Simulation summary

When the band of the O-H stretch of hydrogen-bonded OH bonded to Si (one mode per cell) at the reacting site after the step O-Hf(OMe)3* → O-HfH(OMe)2* + H2C=O (earlier: Hf(OMe)4 monomer binds at O-H and loses OMe as MeOH) on α-cristobalite SiO2(101) with 4.9 single silanols per nm² (1.6 nm² cell) is calculated with r²SCAN+rVV10 (remark: the product may have lower forms), the bond length averaged over the stretching bonds is 0.986 Å, the bond-projected interatomic force constant in Cartesian coordinates is 37.9 eV/Å² and the H-bond length d(H···O) is 1.73 Å.
We ran rev-vdW-DF2 on the band of the Si-C stretch of CH3 bonded to Si (one mode per cell) at the reacting site after the step SiH3CH3(g) → SiH3* + CH3* (at two bonded surface atoms (bare Si and bare Si)) on otherwise H-covered Si(110) (1.3 nm² cell) (remark: the product may have lower forms) and found that its bond length averaged over the stretching bonds is 1.901 Å.
When the band of the Si-N stretch of NH2 bonded to Si (the lower in wavenumber of 2 such; one mode per cell) at the reacting site after the step N-H* + HfCl4 → N-HfCl3* + HCl on amorphous Si3N4 with 4.3 NH2 and 4.3 NH per nm² (1.2 nm² cell) is calculated with rev-vdW-DF2 (remark: one small patch, and a learned potential made the glass; the product may have lower forms), the bond length averaged over the stretching bonds is 1.745 Å.
We ran GGA-PBEsol on the band of the antisymmetric C-H stretch of CH3 bonded to N (4 modes per cell) at the reacting site after the step SiMe3(NMe2) → SiMe3* + NMe2* on bare GaN(101̄0) (1.0 nm² surface cell) (remark: the product may have lower forms) and found that its bond length averaged over the stretching bonds is 1.112 Å.
We ran GGA-PBEsol on the band of the symmetric Mo-O stretch of O bonded to La and Mo (one mode per cell) at the reacting site after the step MoO2Cl2 → MoO2Cl* + Cl* on bare hexagonal La2O3(0001) (1.2 nm² cell) (remark: the product may have lower forms) and found that its bond length averaged over the stretching bonds is 1.769 Å.
When the band of the antisymmetric Si-O stretch of O bonded to Ga and Si (mixed with the Ga-O stretch of O bonded to Ga and Si; one mode per cell) at the reacting site after the step O-H* + O-SiH2(NHtBu)* → (O)2SiH2* + tBuNH2 (earlier: SiH2(NHtBu)2 binds at O-H and loses NHtBu as tBuNH2) on amorphous InGaZnO₄ surface carrying 6.9 × 10¹⁴ OH/cm² (1.2 nm² surface cell) is calculated with r²SCAN+rVV10 (remark: one small patch, and a learned potential made the glass; the product may have lower forms), the bond length averaged over the stretching bonds is 1.630 Å, the bond-projected interatomic force constant in Cartesian coordinates is 26.1 eV/Å² and the weight of the assigned motion in the band is 56 %.
We ran r²SCAN+rVV10 on the band of the O-H stretch of hydrogen-bonded OH bonded to two Hf (the higher in wavenumber of 2 such; one mode per cell) at the reacting site after the step O-H* + SiCl4 → O-SiCl3* + HCl on hydroxylated monoclinic HfO2(-111), with 2.3 terminal OH and 2.3 bridging OH per nm² (1.3 nm² cell) (remark: the product may have lower forms) and found that its bond length averaged over the stretching bonds is 0.981 Å, its bond-projected interatomic force constant in Cartesian coordinates is 40.6 eV/Å² and its H-bond length d(H···O) is 1.89 Å.
We ran r²SCAN+rVV10 on the band of the Ge-H stretch of GeH bonded to three Ge (one mode per cell) beside the reacting site before the step AsH3(g) → AsH2* + H* (at two bonded surface atoms (bare Ge and bare Ge)) on otherwise H-covered Ge(110) (1.4 nm² cell) and found that its bond length averaged over the stretching bonds is 1.550 Å and its bond-projected interatomic force constant in Cartesian coordinates is 14.3 eV/Å².
We ran r²SCAN+rVV10 on the band of the symmetric C-H stretch of CH3 bonded to O (one mode per cell) at the reacting site after the step MeOH → OMe* + H* (MeOH dissociates at a bond to H) on Ru(0001) surface with a (2×2) overlayer of O in hcp hollows at 0.25 ML coverage (1.0 nm² surface cell) (remark: the product may have lower forms) and found that its bond length averaged over the stretching bonds is 1.093 Å and its bond-projected interatomic force constant in Cartesian coordinates is 30.1 eV/Å².
When the band of the symmetric Ir-N stretch of N bonded to two C and two Ir (mixed with the torsion of CH3 bonded to N; motion of the slab's own bonds; one mode per cell) at the reacting site after the step SiMe3* → SiMe2* + Me* (earlier: SiMe3(NMe2) dissociates at its bond to NMe2) on uncovered (111) face of iridium (1.0 nm² surface cell) is calculated with r²SCAN+rVV10 (remark: the product may have lower forms), the bond length averaged over the stretching bonds is 2.127 Å, the bond-projected interatomic force constant in Cartesian coordinates is 5.3 eV/Å² and the weight of the assigned motion in the band is 41 %.
We ran r²SCAN+rVV10 on the band of the Ta-Cl stretch of Cl bonded to Mo and Ta (mixed with the symmetric Mo-Cl stretch of Cl bonded to three Mo; one mode per cell) at the reacting site after the step TaCl5 → TaCl4* + Cl* on uncovered (110) face of molybdenum (1.1 nm² surface cell) (remark: the product may have lower forms) and found that its bond length averaged over the stretching bonds is 2.417 Å, its bond-projected interatomic force constant in Cartesian coordinates is 7.5 eV/Å² and its weight of the assigned motion in the band is 49 %.